Calculated properties

[DFT-r2SCAN] RuAl (CsCl prototype), Σ3 (111)[1-10] symmetric tilt grain boundary, Co on Ru site, on a Ru site at a distance of 1.2 Å from the grain boundary plane, 1 solute atom per 0.62 nm² of boundary (remark: not checked against measurements): segregation energy from a substitutional site in bulk RuAl (negative if bound) = -0.15 eV